Computed values

crystal & system & method & lowest Wiberg bond order from As to the ligand's carboxyl O & highest Wiberg bond order from As to the ligand's carboxyl O & lowest Wiberg bond order from As to hydroxide & highest Wiberg bond order from As to hydroxide \\
\hline
[As(C3H2O4)(OH)2]− in water & seesaw, singlet, ligand bound by 2 carboxyl O; ligand, in any protonation state: malonate & ωB97M-V/SMD//B3LYP-D4 with no outer waters & 0.14 & 0.59 & 0.80 & 0.82 \\